First-principles data

| Crystal | Case | Theory | Remark | Nearest-neighbour distance from the molecule's O to surface Cu [Å] | Nearest-neighbour distance from the molecule's H to surface N [Å] | Largest O-H bond stretch on adsorption [%] | net Bader charge on the adsorbed molecule [e] |
|---|---|---|---|---|---|---|---|
| bare Cu(111) | H2O adsorbed on a full inhibitor layer of benzotriazole (bound by benzotriazole → C6H4N3* + ½ H2; 4.7 per nm²), 1.48 nm² cell | r2SCAN+rVV10 | includes a rearrangement of the surface | 2.15 | 1.54 | 7 | 0.00 |